crystal & symmetry & system & theory & result \\
\hline
ZrTiZn & P4/nmm & on the lattice of ZrTiCu & DFT (r2SCAN) & N(E) within ~0.2 eV of EF 0.997 states/eV per atom; direction-averaged Drude plasma frequency 3.870 eV; intraband plasma energy for polarisation parallel to the basal plane 4.316 eV; bare c-axis plasma frequency ωp,c 2.772 eV; ρ0λ averaged over transport directions 10.84 10⁻¹⁶ Ω m²; resistivity–mean free path product in the basal plane 8.813 10⁻¹⁶ Ω m² \\
Hf2IrCu & Fm-3m & - & sX-LDA & N(E) within ~0.2 eV of EF 0.588 states/eV per atom; ⟨vF⟩ 4.351 10⁵ m/s \\
PtAu3 & P4/mmm & - & SCAN+rVV10 & N(E) within ~0.2 eV of EF 0.396 states/eV per atom; ⟨vF⟩ 8.519 10⁵ m/s \\
CsCl-type RhIn & Pm-3m & -3% biaxial strain in the (001) plane & DFT (PBEsol) & N(E) within ~0.2 eV of EF 0.321 states/eV per atom; ⟨vF⟩ 7.016 10⁵ m/s; mean biaxial stress (tension positive) -0.890 GPa \\
Ga4PNSb2 & Pmm2 & - & revTPSS & N(E) within ~0.2 eV of EF 0.161 states/eV per atom \\
Ti2FeH2 & I4/mmm & - & WC & N(E) within ~0.2 eV of EF 0.284 states/eV per atom \\
TiMoRu2 & Cmcm & - & r2SCAN+SOC & N(E) within ~0.2 eV of EF 0.836 states/eV per atom \\
Ir2CuTa & Fm-3m & - & MS0 & N(E) within ~0.2 eV of EF 0.187 states/eV per atom; ⟨vF⟩ 4.258 10⁵ m/s \\
MgLaPtAu & R3m & - & N12 & N(E) within ~0.2 eV of EF 0.497 states/eV per atom; ⟨vF⟩ 5.621 10⁵ m/s \\
Ti2InN & P63/mmc & - & AM05 & N(E) within ~0.2 eV of EF 0.544 states/eV per atom \\
V2Rh3 & Immm & - & DFT (r2SCAN) & N(E) within ~0.2 eV of EF 0.967 states/eV per atom \\
InZn4Al2 & C2/m & - & hybrid DFT (HSE06) & N(E) within ~0.2 eV of EF 0.258 states/eV per atom \\
AgIrCu & P4/nmm & - & rSCAN & N(E) within ~0.2 eV of EF 0.843 states/eV per atom \\
Ba2LiAuAs2 & P-6m2 & +2% (10-10) biaxial strain, out-of-plane dimension fixed & DFT (r2SCAN) & N(E) within ~0.2 eV of EF 0.024 states/eV per atom; ΔE vs. the undeformed cell 7.220 meV per atom; mean biaxial stress (tension positive) 2.021 GPa \\
MgLaPt2Al2 & P-3m1 & - & DFT (LDA) & N(E) within ~0.2 eV of EF 0.609 states/eV per atom \\
Pb4GeSn3 & Amm2 & - & r2SCAN+SOC & N(E) within ~0.2 eV of EF 0.113 states/eV per atom \\